At the r²SCAN level, Zn$_2$Ga$_2$O$_5$ [R3m, No. 160] shows a static dielectric constant κ of 12.4.